DFT results

With rev-vdW-DF2, we obtain for the reaction Ti(CH3NCH2)(N(CH3)2)2(Cp)* → Ti(N(CH3)2)2(Cp)* + CH3NCH2* on Si-terminated TiSi(210) (axes b < c < a) (remark: the barrier may be too low, as DFT didn't follow the whole path) a Ti-N distance in the transition state (breaking bond) of 2.99 Å, a magnitude of the transition state's imaginary frequency (rigid slab) of 78 cm-1, a net Bader charge on the adsorbate in the transition state of -0.53 e and a zero-point correction to the forward barrier of -0.03 eV.